(010)-oriented monoclinic In₂PdSr₂ surface [C2/m], t_film = 8.8 Å; HSEsol; density of states within about 0.2 eV of the Fermi energy: 0.530 states/eV per atom
monoclinic Nb₂S₆W [C2/m]; DFT-r2SCAN (remark: doubtful: it includes the strain energy of another functional's geometry); heat of formation: -1.02 eV per atom
rhombohedral BiGaMg₂O₆ [R3], neutral vacancy on the Bi sublattice, supercell of 40 atoms; DFT-r2SCAN; avg. 1NN radial relaxation around the defect (+ outward, − inward): 0.188 Å; largest displacement of a host atom: 0.203 Å
trigonal Pt₄Se₁₀Ti [P3̄m1], neutral native Pt interstitial, relative to the pure elements, supercell of 45 atoms; TM (remark: doubtful: it includes the strain energy of another functional's geometry); defect formation enthalpy ΔH_f: 0.88 eV
orthorhombic BeSeTeZn [Pmc2₁]; PBEsol+D3(BJ); m_e*: 0.30 m0
rhombohedral CoMg₂Zn₃ [R3̄m], neutral vacancy on the Co sublattice, supercell of 24 atoms; DFT-r2SCAN; avg. 1NN radial relaxation around the defect (+ outward, − inward): -0.008 Å; largest displacement of a host atom: 0.083 Å
monoclinic Mo₂Se₈TaW [Cm], neutral native Mo interstitial, relative to the pure elements, supercell of 24 atoms; rVV10 (remark: doubtful: the cells may differ in a second way, such as a distortion that only some of them made, so their differences needn't come from the stated change); defect formation enthalpy ΔH_f: 1.88 eV
cubic Al₇Cr [Fm3̄m]; DFT-HSE06; density of states within about 0.4 eV of the Fermi energy: 0.318 states/eV per atom; spin polarization near E_F: 3.55 %; largest atomic spin magnetic moment: 3.752 μ_B